compound & case & theory & remark & energy of the transition state less that on the clean surface, both relative to the gas [eV] \\
\hline
the reaction MoCl5* → MoCl4* + Cl* on Mo(110) precovered with 5.3 CO per nm² & 1.12 nm² cell & r2SCAN+rVV10//rev-vdW-DF2 & the same calculation in rev-vdW-DF2 missed its lab check on clean surfaces' barriers; the clean surface's value is doubtful & 1.09 \\
the reaction Ir(EtCp)(chd)* → Ir(cyclo[C(CHCH3)CHCHCHCH])(chd)* + H* on Ir(211) precovered with 5.5 H per nm² & 1.82 nm² cell, chd: 1,3-cyclohexadiene & optB88-vdW//rev-vdW-DF2 & the same calculation in rev-vdW-DF2 missed its lab check on clean surfaces' barriers; the clean surface's value is doubtful & 1.90 \\
step Rh(CH$_{2}$CHCH$_{2}$)$_{3}$* + O* → Rh(CH$_{2}$CHCH$_{2}$)$_{2}$(CH$_{2}$CHCH)* + OH* on Rh(211) with a preadsorbed O coverage of 7.9 nm⁻² & lateral cell area: 1.78 nm² & r2SCAN+rVV10//rev-vdW-DF2 & the same calculation in rev-vdW-DF2 missed its lab check on clean surfaces' barriers; the barrier may be far too high, as the path may not begin at the reactant's lowest pose; the layer rearranges into a higher form than its reference, and a lower one may exist; the slab's lower magnetic state isn't used; it binds differently on the clean surface; the clean surface's cell may differ in width & 3.34 \\